Computed values

HSE06 on r2SCAN geometries gives an H atom (of a hydroxyl; nearest O at 0.968 and 2.08 Å; its O has In at 2.15 Å (which has 5 O), In at 2.38 Å (4 O)) at interstitial H (charge -1; as a hydroxyl; nearest metals In at 2.8 Å, In at 2.8 Å, In at 3.0 Å, In at 3.0 Å and In at 3.2 Å) in amorphous In-Ga mixed oxide with a molar In-to-Ga ratio of 2:1 (remark: such values missed their lab check, which had only other elements; a learned potential made the glass; metals trap two of the electrons, and in HSE06 such forms are almost never as stable as charge +1; includes a lasting rearrangement of the glass) a quadrupole coupling C_Q of ²H of 0.295 MHz and a field-gradient asymmetry η of 0.07.

HSE06 on r2SCAN geometries predicts that an H atom (neighbours Ga at 1.58 Å (which has 4 O), Zn at 1.90 Å (3 O); nearest O at 2.49 and 2.65 Å) at interstitial H (charge -1; as H on metal; nearest metals Ga at 1.6 Å, Zn at 1.9 Å, Ga at 3.0 Å, Ga at 3.3 Å and Ga at 3.6 Å) in amorphous Ga-Zn mixed oxide with a molar Ga-to-Zn ratio of 2:1 (remark: such values missed their lab check, which had only other elements; a learned potential made the glass; usually not the lowest form at this charge; includes a lasting rearrangement of the glass) has a quadrupole coupling C_Q of ²H of 0.064 MHz and a field-gradient asymmetry η of 0.44.

LAK on r2SCAN geometries gives an H atom (of a hydroxyl; nearest O at 0.975 and 2.00 Å; its O has In at 2.16 Å (which has 6 O), In at 2.20 Å (6 O), In at 2.36 Å (6 O)) at interstitial H (charge +1; as a hydroxyl; nearest metals In at 2.5 Å, Zn at 2.6 Å, In at 2.6 Å, Zn at 2.7 Å and Zn at 2.8 Å) in amorphous phase of In-Ga-Zn-O with 2:1:3 cation stoichiometry (remark: such values missed their lab check, which had only other elements; a learned potential made the glass) a quadrupole coupling C_Q of ²H of 0.266 MHz and a field-gradient asymmetry η of 0.05.

HSE06 on r2SCAN geometries predicts that an H atom (of a hydroxyl; nearest O at 0.967 and 2.41 Å; its O has In at 2.27 Å (which has 5 O), In at 2.28 Å (5 O), In at 2.29 Å (6 O)) at interstitial H (charge +1; as a hydroxyl; nearest metals In at 2.5 Å, Ga at 2.6 Å, In at 2.7 Å, In at 2.7 Å and In at 2.7 Å) in amorphous In-Ga-Zn oxide (In:Ga:Zn = 3:1:1) (remark: such values missed their lab check, which had only other elements; a learned potential made the glass) has a quadrupole coupling C_Q of ²H of 0.305 MHz and a field-gradient asymmetry η of 0.04.

r2SCAN predicts that an H atom (of a hydroxyl; nearest O at 0.984 and 1.83 Å; its O has Ga at 1.89 Å (which has 5 O), Ga at 1.94 Å (4 O)) at an O vacancy holding two H (charge +2; as one H on metal and a hydroxyl; the missing O was bonded to 3 Ga; nearest metals Ga at 2.0 Å, Ga at 2.1 Å, Ga at 2.3 Å, Ga at 2.8 Å and Ga at 3.1 Å) in amorphous In-Ga mixed oxide with a molar In-to-Ga ratio of 1:2 (remark: such values missed their lab check, which had only other elements; a learned potential made the glass) has a quadrupole coupling C_Q of ²H of 0.235 MHz and a field-gradient asymmetry η of 0.10.

LAK on r2SCAN geometries gives an H atom (neighbours In at 1.74 Å (which has 5 O), In at 2.09 Å (5 O); nearest O at 2.40 and 2.43 Å) at interstitial H (charge -1; as H on metal; nearest metals In at 1.7 Å, In at 2.1 Å, In at 2.9 Å, Ga at 3.0 Å and In at 3.6 Å) in amorphous In-Ga mixed oxide with a molar In-to-Ga ratio of 3:1 (remark: such values missed their lab check, which had only other elements; a learned potential made the glass; usually not the lowest form at this charge; includes a lasting rearrangement of the glass) a quadrupole coupling C_Q of ²H of 0.075 MHz and a field-gradient asymmetry η of 0.13.

HSE06 on r2SCAN geometries gives an H atom (neighbours Zn at 1.60 Å (which has 3 O), In at 1.83 Å (4 O); nearest O at 2.29 and 2.50 Å) at an O vacancy with one H 2.9 Å away (charge -1; as H on metal; the missing O was bonded to 3 In and 1 Zn; the metals nearest to the vacant site are In at 1.9 Å, In at 2.1 Å, Zn at 2.2 Å, In at 2.2 Å and In at 3.6 Å) in amorphous phase of In-Ga-Zn-O with 4:1:1 cation stoichiometry (remark: such values missed their lab check, which had only other elements; a learned potential made the glass; it may ionize in a larger cell; metals trap two of the electrons, and in HSE06 such forms are almost never as stable as charge +1) a quadrupole coupling C_Q of ²H of 0.064 MHz and a field-gradient asymmetry η of 0.60.

HSE06 on r2SCAN geometries gives an H atom (of a hydroxyl; nearest O at 0.975 and 2.02 Å; its O has Zn at 1.96 Å (which has 4 O), In at 2.30 Å (6 O), In at 2.30 Å (5 O)) at interstitial H (charge +1; as a hydroxyl; nearest metals In at 2.6 Å, Zn at 2.6 Å, In at 2.7 Å, In at 2.7 Å and In at 3.0 Å) in amorphous In-Zn oxide (In:Zn = 2:1) (remark: such values missed their lab check, which had only other elements; a learned potential made the glass; includes a lasting rearrangement of the glass) a quadrupole coupling C_Q of ²H of 0.268 MHz and a field-gradient asymmetry η of 0.04.